Computed values

## ordered BeS0.5Te0.5 in No. 122
PBEsol+D3(BJ)+SOC results
remark: doubtful
mean electron effective mass: 0.34 electron masses

## B4P3N in No. 44
rVV10 results
mean electron effective mass: 0.40 electron masses

## Na2HfBr6 in No. 12
PBEsol results
mean electron effective mass: 1.45 electron masses

## RbLi2TeF in No. 123
r2SCAN results
mean electron effective mass: 0.35 electron masses

## Ra2YAsO6 in No. 225
LDA results
remark: doubtful
mean electron effective mass: 0.41 electron masses

## BAl4As5 in I-4
TASK results
mean electron effective mass: 0.32 electron masses

## K2AuI in No. 225
LDA (VWN) results
mean electron effective mass: 0.40 electron masses

## Na2ScSbSe4 in No. 10
revTPSS results
remark: doubtful
mean electron effective mass: 0.33 electron masses

## Ca5Sb2OTe in P4/mmm
HSE06 results
mean electron effective mass: 0.25 electron masses

## Mg2TaN3 in C2/m
optB88-vdW results
mean electron effective mass: 0.43 electron masses

## K2GeH6 in No. 225
r2SCAN results
mean electron effective mass: 0.41 electron masses

## Ca3ZnN2O in No. 123
PBEsol results
mean electron effective mass: 1.02 electron masses